Within r2SCANh, CdBeO2 (space group I-42d) is found to have a computed band gap of 2.75 eV.